DFT results

compound & space group & theory & result & experimental value \\
\hline
Ca2OBr2 & P21/m & r²SCAN & magnetic moment per atom 0.00 μ_B/atom & - \\
CuHfNb2 (104) surface & #129 & r²SCAN & E_surf 2.05 J m⁻² & - \\
O2Ru & #87 & r2SCAN+rVV10 & formation energy from the elements -1.07 eV/atom & O2Ru (tetragonal, P42/mnm): formation enthalpy = -306 kJ/mol (298 K) \\
LaO6Rh3 & #63 & HSE & calculated electronic band gap 3.32 eV & - \\
As3Cs2NaO9 (11-20) surface & #146 & r²SCAN & E_surf 0.20 J m⁻² & - \\
AgBe2InTe4 & #121 & HSE & magnetic moment per atom 0.00 μ_B/atom & - \\
In2TiMoO8 & P2 & r2SCANh & mean atomic volume 11.5 Å³/atom & - \\
In3Te9Y4 & #166 & vdW-DF3-opt2 & mean atomic volume 32.7 Å³/atom & - \\